DFT results

SCAN+rVV10 gives a neutral Li interstitial in GaAl6As7 in I-4m2 (28-atom cell) a computed widest gap near the Fermi level of 1.608 eV and a computed gap between filled and empty levels of 0.000 eV.
HSEsol gives the (001) surface of monoclinic Al8Cu2Co in C2/m, monoclinic (5.0 Å thin film) a work function of 4.14 eV.
DFT-PBEsol gives a neutral titanium-site vacancy (V_Ti) (6-fold site) in rhombohedral Co6Ti7 in R-3m, rhombohedral (supercell of 52 atoms, under cobalt-rich conditions) a defect formation energy of 1.70 eV.
DFT-PBEsol predicts that tetragonal Pt2YBa in P4/mmm, tetragonal has an energy of formation of -0.93 eV per atom.